First-principles data

| Formula | Space group | Functional | Electronic DOS in a window of about ±0.2 eV centered on the Fermi energy [states/eV per atom] |
|---|---|---|---|
| PtCoGeSi | Pmn2₁ | DFT (PBE) | 0.267 |